{"formula": "C7H11Cl4N2Sb", "sg": "C2/c, monoclinic", "xc": "r2SCAN+rVV10", "occupation n_2p per N atom": 3.2, "mean energy of the filled nitrogen 2p states measured from the valence band edge [eV]": -5.79, "occupation n_1s per H atom": 0.6, "mean energy of the filled hydrogen 1s states measured from the valence band edge [eV]": -5.79, "occupation n_5s per Sb atom": 1.9, "mean energy of the filled antimony 5s states measured from the valence band edge [eV]": -7.11}
{"formula": "TiTaSn4", "sg": "I4/mcm, tetragonal", "xc": "r2SCAN", "occupation n_5p per Sn atom": 2.7, "Sn 5p-band center vs. EF (occupied states) [eV]": -2.85}
{"formula": "SrNiPdAs2", "sg": "I4/mmm, tetragonal", "xc": "r2SCAN", "occupation n_3d per Ni atom": 8.9, "Ni 3d-band center vs. EF (occupied states) [eV]": -2.12, "occupation n_4d per Pd atom": 9.3, "Pd 4d-band center vs. EF (occupied states) [eV]": -2.86, "occupation n_4s per As atom": 1.7, "As 4s-band center vs. EF (occupied states) [eV]": -11.33}
{"formula": "La2MnCu3Ge4", "sg": "P-4m2, tetragonal", "xc": "r2SCAN", "occupation n_3d per Cu atom": 9.7, "Cu 3d-band center vs. EF (occupied states) [eV]": -3.44, "occupation n_4s per Ge atom": 1.5, "Ge 4s-band center vs. EF (occupied states) [eV]": -8.65, "occupation n_4p per Ge atom": 3.1, "Ge 4p-band center vs. EF (occupied states) [eV]": -2.92}
{"formula": "Ca2Pd4AgGa3", "sg": "P-4m2, tetragonal", "xc": "r2SCAN", "occupation n_4p per Ga atom": 2.3, "Ga 4p-band center vs. EF (occupied states) [eV]": -2.88}
{"formula": "KTl3F6", "sg": "P2_1/c, monoclinic", "xc": "r2SCAN", "occupation n_3p per K atom": 6.0, "mean energy of the filled potassium 3p states measured from the valence band edge [eV]": -10.58, "occupation n_6s per Tl atom": 1.4, "mean energy of the filled thallium 6s states measured from the valence band edge [eV]": -2.38, "occupation n_6p per Tl atom": 0.5, "mean energy of the filled thallium 6p states measured from the valence band edge [eV]": -2.85}
{"formula": "Co6NiRh", "sg": "Amm2, orthorhombic", "xc": "r2SCAN", "occupation n_3d per Co atom": 7.7, "Co 3d-band center vs. EF (occupied states) [eV]": -2.96, "occupation n_3d per Ni atom": 8.8, "Ni 3d-band center vs. EF (occupied states) [eV]": -2.35, "occupation n_4d per Rh atom": 8.4, "Rh 4d-band center vs. EF (occupied states) [eV]": -3.31}
{"formula": "In3Sn", "sg": "I4/mmm, tetragonal", "xc": "r2SCAN", "occupation n_5p per Sn atom": 2.3, "Sn 5p-band center vs. EF (occupied states) [eV]": -3.09}
{"formula": "La2Ni4InGe3", "sg": "P-4m2, tetragonal", "xc": "r2SCAN", "occupation n_4p per Ge atom": 3.1, "Ge 4p-band center vs. EF (occupied states) [eV]": -3.08}
{"formula": "Hf5Co2In4", "sg": "Pbam", "xc": "r2SCAN", "occupation n_5p per In atom": 2.4, "In 5p-band center vs. EF (occupied states) [eV]": -3.25}
{"formula": "Hf2Ni3Sn2", "sg": "R3m, rhombohedral", "xc": "r2SCAN", "occupation n_5p per Sn atom": 3.2, "Sn 5p-band center vs. EF (occupied states) [eV]": -3.70}
{"formula": "HfTa2B4", "sg": "Immm", "xc": "r2SCAN", "occupation n_5d per Hf atom": 3.1, "Hf 5d-band center vs. EF (occupied states) [eV]": -4.39, "occupation n_5d per Ta atom": 3.9, "Ta 5d-band center vs. EF (occupied states) [eV]": -3.48, "occupation n_2p per B atom": 2.5, "B 2p-band center vs. EF (occupied states) [eV]": -5.09}
{"formula": "Magnéli phase Ti6O11", "sg": "P-1", "xc": "r2SCAN+U", "occupation n_3d per Ti atom": 1.9, "mean energy of the filled titanium 3d states measured from the valence band edge [eV]": -5.24, "occupation n_2p per O atom": 4.9, "mean energy of the filled oxygen 2p states measured from the valence band edge [eV]": -5.13}
{"formula": "V2RuGe", "sg": "Ama2, orthorhombic", "xc": "r2SCAN", "occupation n_3d per V atom": 4.0, "V 3d-band center vs. EF (occupied states) [eV]": -2.20, "occupation n_4d per Ru atom": 7.4, "Ru 4d-band center vs. EF (occupied states) [eV]": -3.45, "occupation n_4s per Ge atom": 1.3, "Ge 4s-band center vs. EF (occupied states) [eV]": -10.37}
{"formula": "Ca2SnGeN4", "sg": "Pmn21", "xc": "r2SCAN", "occupation n_4p per Ge atom": 1.2, "mean energy of the filled germanium 4p states measured from the valence band edge [eV]": -3.40, "occupation n_2p per N atom": 4.5, "mean energy of the filled nitrogen 2p states measured from the valence band edge [eV]": -1.80}
{"formula": "CaYGa4", "sg": "I-4m2, tetragonal", "xc": "r2SCAN", "occupation n_4d per Y atom": 1.9, "Y 4d-band center vs. EF (occupied states) [eV]": -1.99, "occupation n_4s per Ga atom": 1.0, "Ga 4s-band center vs. EF (occupied states) [eV]": -6.97, "occupation n_4p per Ga atom": 2.5, "Ga 4p-band center vs. EF (occupied states) [eV]": -2.66}
{"formula": "ScZrPtCu", "sg": "F-43m, cubic", "xc": "r2SCAN", "occupation n_3d per Sc atom": 1.8, "Sc 3d-band center vs. EF (occupied states) [eV]": -2.61, "occupation n_4d per Zr atom": 3.2, "Zr 4d-band center vs. EF (occupied states) [eV]": -2.57, "occupation n_5d per Pt atom": 8.9, "Pt 5d-band center vs. EF (occupied states) [eV]": -4.18}
{"formula": "La2CoInGa", "sg": "P4/mmm, tetragonal", "xc": "r2SCAN", "occupation n_5d per La atom": 2.2, "La 5d-band center vs. EF (occupied states) [eV]": -2.19, "occupation n_4f per La atom": 0.2, "La 4f-band center vs. EF (occupied states) [eV]": -1.40, "occupation n_3d per Co atom": 8.0, "Co 3d-band center vs. EF (occupied states) [eV]": -2.00}
{"formula": "Sc4Ti2N3S3", "sg": "C2/c", "xc": "r2SCAN", "occupation n_3p per S atom": 4.7, "S 3p-band center vs. EF (occupied states) [eV]": -4.72}
{"formula": "Na2BaZnSb2", "sg": "Pmc2_1, orthorhombic", "xc": "r2SCAN+rVV10", "occupation n_5p per Ba atom": 6.0, "mean energy of the filled barium 5p states measured from the valence band edge [eV]": -13.38, "occupation n_3d per Zn atom": 10, "mean energy of the filled zinc 3d states measured from the valence band edge [eV]": -7.20, "occupation n_5s per Sb atom": 1.8, "mean energy of the filled antimony 5s states measured from the valence band edge [eV]": -8.66}
{"formula": "CsCoCl3·2H2O", "sg": "Pcca", "xc": "r2SCAN+U", "occupation n_1s per H atom": 0.4, "mean energy of the filled hydrogen 1s states measured from the valence band edge [eV]": -7.27, "occupation n_3p per Cl atom": 5.7, "mean energy of the filled chlorine 3p states measured from the valence band edge [eV]": -1.43}
{"formula": "Y4BiTe3", "sg": "Cmmm", "xc": "r2SCAN+rVV10", "occupation n_4d per Y atom": 2.2, "occupation n_6s per Bi atom": 1.6, "Bi 6s-band center vs. EF (occupied states) [eV]": -11.68, "occupation n_6p per Bi atom": 3.9, "Bi 6p-band center vs. EF (occupied states) [eV]": -3.06, "occupation n_5s per Te atom": 1.6}
{"formula": "Y3Rh2AuZn3", "sg": "P-62m", "xc": "r2SCAN", "occupation n_3d per Zn atom": 10, "Zn 3d-band center vs. EF (occupied states) [eV]": -7.34}
{"formula": "CsSrNbO4", "sg": "P2_1/m, monoclinic", "xc": "r2SCAN", "occupation n_5p per Cs atom": 5.9, "mean energy of the filled cesium 5p states measured from the valence band edge [eV]": -6.35, "occupation n_4d per Nb atom": 2.7, "mean energy of the filled niobium 4d states measured from the valence band edge [eV]": -2.30, "occupation n_2p per O atom": 5.0, "mean energy of the filled oxygen 2p states measured from the valence band edge [eV]": -1.15}
{"formula": "K3Y2US6", "sg": "C2/m, monoclinic", "xc": "r2SCAN+rVV10", "occupation n_3p per S atom": 4.9, "mean energy of the filled sulfur 3p states measured from the valence band edge [eV]": -3.86}
{"formula": "FeAlO(PO4)", "sg": "P2_1/c, monoclinic", "xc": "r2SCAN+U", "occupation n_3d per Fe atom": 6.2, "mean energy of the filled iron 3d states measured from the valence band edge [eV]": -3.26, "occupation n_3p per Al atom": 0.7, "mean energy of the filled aluminum 3p states measured from the valence band edge [eV]": -5.79, "occupation n_3p per P atom": 1.0, "mean energy of the filled phosphorus 3p states measured from the valence band edge [eV]": -7.12}
{"formula": "Mg2PdIn5", "sg": "Cmcm, orthorhombic", "xc": "r2SCAN", "occupation n_4d per Pd atom": 9.5, "Pd 4d-band center vs. EF (occupied states) [eV]": -3.55, "occupation n_5s per In atom": 1.3, "In 5s-band center vs. EF (occupied states) [eV]": -5.20, "occupation n_5p per In atom": 2.2, "In 5p-band center vs. EF (occupied states) [eV]": -3.32}
{"formula": "BaScMgSn2", "sg": "I-4m2, tetragonal", "xc": "r2SCAN", "occupation n_5p per Sn atom": 3.8, "Sn 5p-band center vs. EF (occupied states) [eV]": -1.95}
{"formula": "CuAgAu2", "sg": "P4/mmm, tetragonal", "xc": "r2SCAN", "occupation n_3d per Cu atom": 9.8, "Cu 3d-band center vs. EF (occupied states) [eV]": -2.52, "occupation n_4d per Ag atom": 9.9, "Ag 4d-band center vs. EF (occupied states) [eV]": -4.65, "occupation n_5d per Au atom": 9.8, "Au 5d-band center vs. EF (occupied states) [eV]": -4.63}
{"formula": "La2IrBr", "sg": "R-3m, rhombohedral", "xc": "r2SCAN+rVV10", "occupation n_4p per Br atom": 5.4, "Br 4p-band center vs. EF (occupied states) [eV]": -5.72}
{"formula": "Ba2AuGa3Sn4", "sg": "P-4m2, tetragonal", "xc": "r2SCAN", "occupation n_5p per Ba atom": 6.0, "Ba 5p-band center vs. EF (occupied states) [eV]": -14.17, "occupation n_5d per Au atom": 9.7, "Au 5d-band center vs. EF (occupied states) [eV]": -4.70, "occupation n_4s per Ga atom": 1.3, "Ga 4s-band center vs. EF (occupied states) [eV]": -6.51}
{"formula": "Ca2Zn2Ga", "sg": "C2/m, monoclinic", "xc": "r2SCAN", "occupation n_3d per Zn atom": 10, "Zn 3d-band center vs. EF (occupied states) [eV]": -7.30, "occupation n_4s per Ga atom": 1.6, "Ga 4s-band center vs. EF (occupied states) [eV]": -6.09, "occupation n_4p per Ga atom": 3.6, "Ga 4p-band center vs. EF (occupied states) [eV]": -1.94}